At the PBEsol level, W₂Ta (P3̄m1) shows a ΔE_f of -0.09 eV/atom.
At the RPBE level, TaTiHf₂N₄ (I4̄m2) shows a ΔE_f of -1.34 eV/atom.
At the PBEsol level, delafossite YCuO2 (R-3m) shows a ΔE_f of -2.43 eV/atom.
According to PBEsol, C15 LaRh2 (Fd-3m) has a ΔE_f of -0.67 eV/atom.